Computed values

| crystal | system | method | remark | initial-state O 1s core-level shift (CLS) from the mean O binding energy in the defect-free film [eV] | initial-state chemical shift of the O 1s XPS binding energy from the same atom's defect-free value [eV] |
|---|---|---|---|---|---|
| InGaZnO₄ (amorphous) | O atom (neighbours Ga at 1.89 Å (which has 4 O), Ga at 1.91 Å (5 O), Zn at 2.02 Å (4 O); 2.48 Å from the defect) at interstitial H (charge -1; as H on metal; nearest metals Zn at 1.6 Å, Ga at 1.7 Å, Zn at 3.0 Å, Zn at 3.2 Å and Ga at 3.3 Å) | r²SCAN | not checked against measurements; a learned potential made the glass; usually not the lowest form at this charge; without the cell's charged background, about 0.2 eV higher per unit of positive charge; with the core hole its sign may differ | -0.12 | -0.48 |